[r2SCAN+rVV10] Hg₂CdSeS₂ [Cmc2₁, orthorhombic]: stiffness matrix element C11 = 77.3 GPa, stiffness matrix element C12 = 51.6 GPa, stiffness matrix element C13 = 45.3 GPa, stiffness matrix element C22 = 76.7 GPa, stiffness matrix element C23 = 45.8 GPa, stiffness matrix element C33 = 89.6 GPa
[r2SCAN meta-GGA] Zr-Fe-Co compound Zr₂Fe₃Co [R-3m, rhombohedral]: stiffness matrix element C11 = 235 GPa, stiffness matrix element C12 = 85.2 GPa, stiffness matrix element C13 = 87.0 GPa, stiffness matrix element C33 = 272 GPa, stiffness matrix element C44 = 70.6 GPa, stiffness matrix element C14 = 14.8 GPa